Computed values

Compound	Symmetry	Theory	Result
ordered HgSn0.5Ge0.5As1.5P0.5	P1, #1	PET-MAD-S 1.6 (machine-learned potential)	volume 26.1 Å³/atom
Al3PdNi4	P4/mmm, #123	r²SCAN	density 7.327 g/cm³; mean distance to the nearest neighbour 2.475 Å; lattice constant a 3.841 Å; lattice constant c 6.486 Å; mean distance from the Pd site to its 12 nearest neighbours 2.635 Å